Calculated properties

crystal, symmetry, case, theory, remark, result
Sr2Au6Ga3, "R-3c, No. 167", relaxed using the r2SCAN functional, r²SCAN + Boltzmann transport with a constant relaxation time, this method missed its lab check on Hall coefficients for a constant mean free path, ordinary Hall effect (OHE) coefficient in a weak a-axis magnetic field at 295 K (negative for electrons) -11.7 ×10⁻¹⁰ m³/C; ordinary part of the weak-field Hall coefficient at 295 K for H//c (RH < 0 if electron-like) -4.33 ×10⁻¹⁰ m³/C; directional mean of the ordinary Hall coefficient for ωcτ ≪ 1 at 295 K (RH < 0 for electrons) -9.25 ×10⁻¹⁰ m³/C
CsCl-type OsSi, -, relaxed using the r2SCAN functional, r²SCAN + Boltzmann transport with a constant relaxation time, this method missed its lab check on Hall coefficients for a constant mean free path; the mean Hall coefficient's sign depends on the scattering that is assumed, ordinary Hall coefficient for ωcτ ≪ 1 at 295 K (RH < 0 for electrons) -0.020 ×10⁻¹⁰ m³/C
ScPtSi, "Pnma, No. 62", "DFT-r2SCAN optimised structure, b0 < a0 < c0", r²SCAN + SOC + Boltzmann transport with a constant mean free path, the same calculation in r2SCAN missed its lab check; so anisotropic that a polycrystal's value can lie far from the mean, ordinary Hall effect (OHE) coefficient in a weak a-axis magnetic field at 295 K (negative for electrons) 4.00 ×10⁻¹⁰ m³/C; ordinary low-field Hall coefficient RH for B ∥ b at 295 K (negative for electrons) 3.62 ×10⁻¹⁰ m³/C; ordinary part of the weak-field Hall coefficient at 295 K for H//c (RH < 0 if electron-like) 2.94 ×10⁻¹⁰ m³/C; directional mean of the ordinary Hall coefficient for ωcτ ≪ 1 at 295 K (RH < 0 for electrons) 3.52 ×10⁻¹⁰ m³/C
HfVSi, P4/nmm, r2SCAN structure, r²SCAN + SOC + Boltzmann transport with a constant relaxation time, the same calculation in r2SCAN missed its lab check on Hall coefficients for a constant mean free path; so anisotropic that a polycrystal's value can lie far from the mean, ordinary Hall effect (OHE) coefficient in a weak a-axis magnetic field at 295 K (negative for electrons) 2.59 ×10⁻¹⁰ m³/C; ordinary part of the weak-field Hall coefficient at 295 K for H//c (RH < 0 if electron-like) -0.111 ×10⁻¹⁰ m³/C; directional mean of the ordinary Hall coefficient for ωcτ ≪ 1 at 295 K (RH < 0 for electrons) 1.69 ×10⁻¹⁰ m³/C
LaPdAs, "P6_3/mmc, No. 194", relaxed using the r2SCAN functional, r²SCAN + Boltzmann transport with a constant mean free path, "this method missed its lab check; the mean Hall coefficient's sign depends on the scattering that is assumed; the bands' parts of the mean Hall coefficient nearly cancel, so unequal scattering could change even its sign; so anisotropic that a polycrystal's value can lie far from the mean", ordinary Hall effect (OHE) coefficient in a weak a-axis magnetic field at 295 K (negative for electrons) -14.4 ×10⁻¹⁰ m³/C; ordinary part of the weak-field Hall coefficient at 295 K for H//c (RH < 0 if electron-like) -13.0 ×10⁻¹⁰ m³/C; directional mean of the ordinary Hall coefficient for ωcτ ≪ 1 at 295 K (RH < 0 for electrons) -13.9 ×10⁻¹⁰ m³/C
SrCu2As2, "I4/mmm, No. 139", relaxed using the r2SCAN functional, LAK + Boltzmann transport with a constant relaxation time, the same calculation in r2SCAN missed its lab check on Hall coefficients for a constant mean free path, ordinary Hall effect (OHE) coefficient in a weak a-axis magnetic field at 295 K (negative for electrons) 8.41 ×10⁻¹⁰ m³/C; ordinary part of the weak-field Hall coefficient at 295 K for H//c (RH < 0 if electron-like) 1.33 ×10⁻¹⁰ m³/C; directional mean of the ordinary Hall coefficient for ωcτ ≪ 1 at 295 K (RH < 0 for electrons) 6.05 ×10⁻¹⁰ m³/C
Nb5Pt3O, P63/mcm, r2SCAN structure, HSE06 + Boltzmann transport with a constant relaxation time, the same calculation in r2SCAN missed its lab check on Hall coefficients for a constant mean free path; the mean Hall coefficient's sign depends on the scattering that is assumed; may not be converged; so anisotropic that a polycrystal's value can lie far from the mean, ordinary Hall effect (OHE) coefficient in a weak a-axis magnetic field at 295 K (negative for electrons) 0.999 ×10⁻¹⁰ m³/C; ordinary part of the weak-field Hall coefficient at 295 K for H//c (RH < 0 if electron-like) -5.51 ×10⁻¹⁰ m³/C; directional mean of the ordinary Hall coefficient for ωcτ ≪ 1 at 295 K (RH < 0 for electrons) -1.17 ×10⁻¹⁰ m³/C
YPd3S4, Pm-3n, r2SCAN structure, PBEsol + Boltzmann transport with a constant relaxation time, the same calculation in r2SCAN missed its lab check on Hall coefficients for a constant mean free path; the mean Hall coefficient's sign depends on the scattering that is assumed, ordinary Hall coefficient for ωcτ ≪ 1 at 295 K (RH < 0 for electrons) -9.10 ×10⁻¹⁰ m³/C
TaBe12, "I4/mmm, No. 139", relaxed using the r2SCAN functional, r²SCAN + Boltzmann transport with a constant relaxation time, this method missed its lab check on Hall coefficients for a constant mean free path, ordinary Hall effect (OHE) coefficient in a weak a-axis magnetic field at 295 K (negative for electrons) 3.70 ×10⁻¹⁰ m³/C; ordinary part of the weak-field Hall coefficient at 295 K for H//c (RH < 0 if electron-like) 6.74 ×10⁻¹⁰ m³/C; directional mean of the ordinary Hall coefficient for ωcτ ≪ 1 at 295 K (RH < 0 for electrons) 4.72 ×10⁻¹⁰ m³/C
rock-salt NbC, Fm-3m, r2SCAN structure, HSE06 + Boltzmann transport with a constant relaxation time, the same calculation in r2SCAN missed its lab check on Hall coefficients for a constant mean free path, ordinary Hall coefficient for ωcτ ≪ 1 at 295 K (RH < 0 for electrons) -0.968 ×10⁻¹⁰ m³/C
Zr3Cu4Si6, "I4/mmm, No. 139", relaxed using the r2SCAN functional, LAK + Boltzmann transport with a constant relaxation time, the same calculation in r2SCAN missed its lab check on Hall coefficients for a constant mean free path; so anisotropic that a polycrystal's value can lie far from the mean, ordinary Hall effect (OHE) coefficient in a weak a-axis magnetic field at 295 K (negative for electrons) 8.59 ×10⁻¹⁰ m³/C; ordinary part of the weak-field Hall coefficient at 295 K for H//c (RH < 0 if electron-like) 2.01 ×10⁻¹⁰ m³/C; directional mean of the ordinary Hall coefficient for ωcτ ≪ 1 at 295 K (RH < 0 for electrons) 6.39 ×10⁻¹⁰ m³/C
LuIr3B2, "P6/mmm, No. 191", relaxed using the r2SCAN functional, LAK + Boltzmann transport with a constant mean free path, the same calculation in r2SCAN missed its lab check; the mean Hall coefficient's sign depends on the scattering that is assumed; so anisotropic that a polycrystal's value can lie far from the mean, ordinary Hall effect (OHE) coefficient in a weak a-axis magnetic field at 295 K (negative for electrons) 2.16 ×10⁻¹⁰ m³/C; ordinary part of the weak-field Hall coefficient at 295 K for H//c (RH < 0 if electron-like) -4.27 ×10⁻¹⁰ m³/C; directional mean of the ordinary Hall coefficient for ωcτ ≪ 1 at 295 K (RH < 0 for electrons) 0.019 ×10⁻¹⁰ m³/C